Simulation summary

Mo8Ti (space group No. 12), (1 0 0)-oriented surface, 12.0 Å thick film by DFT-PBEsol -> work function φ 4.07 eV
GaNi2Ge2 (space group No. 59), (0 1 0)-oriented surface, 8.2 Å thick film by DFT-r2SCAN -> work function φ 4.65 eV
Hg2CdTe3 (space group No. 22), (1 1 0)-oriented surface, 7.5 Å thick film by DFT (LDA) -> work function φ 4.92 eV
TaNi3, (0001) film, about 13 Å thick by DFT-r2SCAN -> work function φ 5.05 eV
Zn7Ta6 (space group No. 166), (10-11)-oriented surface, 8.5 Å thick film by r²SCAN+SOC -> work function φ 4.14 eV
Fe2TiSi (space group No. 225), (1 1 0)-oriented surface, 6.0 Å thick film by DFT (LDA) (remark: doubtful) -> work function φ 4.76 eV
Ir2LaSrGe4 (space group No. 38), (0 1 0)-oriented surface, 6.6 Å thick film by DFT-HSE06 -> work function φ 3.77 eV
CuPtCo (space group No. 107), (1 1 0)-oriented surface, 11.3 Å thick film by DFT-HSE06 -> work function φ 4.78 eV
OsMgO4 (space group No. 65), (0 1 0)-oriented surface, 13.0 Å thick film by DFT-PBEsol -> work function φ 5.69 eV
GaSc4C2Sb (space group No. 187), (11-20)-oriented surface, 5.0 Å thick film by DFT-r2SCAN -> work function φ 3.49 eV
Al4Cu2Ni3Pt (space group No. 156), (11-20)-oriented surface, 6.0 Å thick film by DFT-HSE06 -> work function φ 4.58 eV
FeIr2Pt (space group I-4m2), (100) surface, 7.6 Å film by HISS (remark: doubtful) -> work function φ 5.07 eV
WYO4 (space group No. 65), (0 1 0)-oriented surface, 6.9 Å thick film by DFT-HSE06 (remark: doubtful) -> work function φ 3.76 eV
Y3Se2S2 (space group No. 12), (0 0 1)-oriented surface, 6.8 Å thick film by DFT-PBEsol -> work function φ 3.98 eV
SnPtLu (space group No. 189), (10-10)-oriented surface, 12.8 Å thick film by DFT-PBEsol -> work function φ 3.68 eV
BiRu2O6 (space group No. 162), (11-20)-oriented surface, 10.4 Å thick film by DFT-r2SCAN -> work function φ 5.37 eV